Calculated properties

formula  symmetry  method  calcium 3d density of states at the Fermi energy per eV per calcium atom  rhodium 4d density of states at the Fermi energy per eV per rhodium atom  gallium 4s density of states at the Fermi energy per eV per gallium atom  gallium 4p density of states at the Fermi energy per eV per gallium atom  tin 5s density of states at the Fermi energy per eV per tin atom  tin 5p density of states at the Fermi energy per eV per tin atom
Ca1 Ga1 Rh3 Sn1  P-6m2, hexagonal  r²SCAN  0.18  0.61  0.036  0.38  0.054  0.41